DFT results

r2SCAN run on Al2O3 (space group R-3c), corundum-type structure, in tension along [10-1-1], other stresses relaxed (remark: not checked against measurements) finished: engineering tensile strain at peak stress = 10 %
r²SCAN+rVV10 run on Si(111), with one Cl on each top Si atom, etch step (*Si)3SiCl + Cl2(g) → (*Si)2SiCl2 + *SiCl (Cl2 breaking the Si-Si back bond), 1.15 nm² cell (remark: not checked against measurements; an adsorbed atom ends beneath the surface) finished: lowest reaction energy found among the sites, separated reactants to product = 0.53 eV
r2SCAN run on wurtzite BeO (space group P63mc), P(i) center (remark: the spin is unsure; a lower state may be missing; the guest may have taken a host atom's site) finished: number of singly occupied orbitals in the +3 charge state = 0.0, number of singly occupied orbitals in the -3 charge state = 0.0
r²SCAN on PBEsol geometries run on Ru2Al3 (space group I4/mmm), antisite disorder, long-range order parameter 0.00, where 1 is ordered and 0 random (remark: run without spin, though such a defect may be magnetic; the lattice partly rebuilt itself on relaxing; a cell changed shape, which a film might not allow) finished: approx. Al share of PDOS(EF) = 5 %, approx. Ru share of PDOS(EF) = 95 %
HISS run on O at an interstitial site in a-InGaZnO4, at a site where it rests at charge 0 as a peroxide ion, with O bonded to In at 2.12 Å, In at 2.16 Å, and O bonded to In at 2.11 Å (remark: a learned potential made the glass; not checked against measurements, and a related check on crystals missed; a single hole may be bound too weakly; one site in one model) finished: correlation energy U including structural relaxation = -0.70 eV
r2SCAN run on a-InZnO (In:Zn = 1:2), O atom (bonded to 2 In and 2 Zn; 3.66 Å from the defect) at an O vacancy holding one H (charge +1; as H on metal; the missing O was bonded to 1 In and 3 Zn; nearest metals Zn at 1.6 Å, Zn at 2.3 Å, In at 2.3 Å, Zn at 2.9 Å and Zn at 3.6 Å) (remark: not checked against measurements; a learned potential made the glass; includes a lasting rearrangement of the glass; without the cell's charged background, about 0.2 eV higher per unit of positive charge; with the core hole its sign may differ) finished: initial-state ΔBE(O 1s) vs. the O mean in the defect-free film = -0.44 eV, initial-state chemical shift of the O 1s XPS binding energy from the same atom's defect-free value = -0.16 eV
transition-state theory on r²SCAN+rVV10 run on pristine C54-TiSi2(001), tricarbonyl(trimethylenemethane)ruthenium adsorbed on a full inhibitor layer of acetylacetone (enol) (bound by Hacac → C5H7O2* + H*; 2.6 per nm²), 1.57 nm² surface unit cell, gas-phase pressure of 10 Pa (remark: not checked against measurements; the slab has a lower form; with estimated vibrations) finished: log10 of the equilibrium fractional coverage of the molecular (non-dissociated) precursor state at 250 °C, ignoring its reactions = -8.7
rev-vdW-DF2 run on reaction Co(iPr-amd)* + H* → Co* + HiPr-amd* on Co(0001), HiPr-amd: N,N'-diisopropylacetamidine, iPr-amd: N,N'-diisopropylacetamidinate (remark: the saddle is only one stage's, and another may be higher; DFT didn't follow the whole path) finished: r(Co···N) of the scissile bond in the transition structure = 1.96 Å, N···H distance in the TS geometry (bond making) = 1.44 Å, imaginary frequency of the transition state (magnitude, rigid slab) = 1196 cm⁻¹, net adsorbate charge at the transition state from Bader analysis = -0.30 e, zero-point energy correction to the forward activation energy = -0.11 eV
r2SCAN run on amorphous In-Ga-Zn oxide (In:Ga:Zn = 5:1:6), O atom (bonded to 2 In and 1 Zn; 3.68 Å from the defect) at an O vacancy holding two H (charge +2; as one H on metal and a hydroxyl; the missing O was bonded to 2 In and 1 Ga; nearest metals Ga at 1.7 Å, In at 2.1 Å, Zn at 3.2 Å, In at 3.3 Å and Zn at 3.4 Å) (remark: not checked against measurements; a learned potential made the glass; without the cell's charged background, about 0.2 eV higher per unit of positive charge; with the core hole its sign may differ) finished: initial-state ΔBE(O 1s) vs. the O mean in the defect-free film = -0.56 eV, initial-state chemical shift of the O 1s XPS binding energy from the same atom's defect-free value = 0.13 eV
HSE06 on r²SCAN+rVV10 geometries run on wurtzite polymorph of GaN, (0001) film, equibiaxial strain -2%, lowest known unconstrained path from this search for polarization switching in 48 f.u. (remark: not checked against measurements) finished: polarisation switching barrier = 131.4 meV per formula unit
r²SCAN+rVV10 run on OH-terminated α-cristobalite SiO2(101), 4.9 single SiOH/nm², reaction O-AlMe(OiPr)* + H → O-Al(OiPr)(CH2)* + H2 (hydrogen abstraction by a radical; following O-H* + AlMe2(OiPr) → O-AlMe(OiPr)* + CH4; the grafted Al is bonded to one O and one OH of the surface), 1.63 nm² surface cell finished: R(H-H) in the transition-state geometry, new bond = 0.95 Å, transition-state interatomic distance of the C–H bond broken in the reaction = 1.34 Å, νi(TS), lower bound = 916 cm⁻¹
HISS run on Si dangling bond (three Si back bonds) near the interface of HfO2/SiO2/Si(001), 0.4 Å into the Si from interface 1, the upper (001) face of Si against SiO2, total charge +1, reaction: Si-H + H in a bond of the channel → bare Si + H2 (remark: one path at one site in one model; the same calculation in HSE06 missed its lab check) finished: relative energy of the initial configuration (zero: isolated neutral dangling bond + gaseous H2 + hole at the top of the Si valence band) = -0.64 eV, E(TS) w.r.t. isolated neutral DB + gas-phase H2 + hole at E_VBM(Si) = 0.36 eV, energy of the reaction end point, taking the isolated charge-neutral dangling bond plus H2(g) plus a hole at the silicon VBM as zero = -0.15 eV
PBE0-D3(BJ)//ωB97X-D3(BJ) run on the gas-phase protolysis CuCl + N2H4 → Cu(NH2NH) + HCl (remark: the same calculation in ωB97M-V missed its lab check on transition metals' reaction enthalpies) finished: enthalpy of reaction at 298 K = 138.7 kJ mol⁻¹
B2GP-PLYP-D3(BJ)//ωB97X-D3(BJ) run on gas-phase dissociative electron attachment e⁻ + Al(iPr)Cl → Al(iPr) + Cl⁻ (remark: not checked against measurements) finished: thermochemical onset at 0 K = 0.18 eV
binary-encounter-Bethe (BEB) theory on Hartree-Fock orbitals with an ωB97M-V threshold run on gaseous SiClBrI2, name: bromochlorodiiodosilane (remark: not checked against measurements) finished: σ_max (total electron-impact ionization) = 19.2 Å², position of the maximum in the electron ionisation cross-section = 60 eV
PBEsol on r²SCAN geometries run on Si2W (space group I4/mmm), Ru(Si) center (remark: not checked against measurements; may not be converged with the cell's size) finished: defect formation energy of dissolved Ru, chemical potentials fixed by bulk Ru and bulk Si = 3.24 eV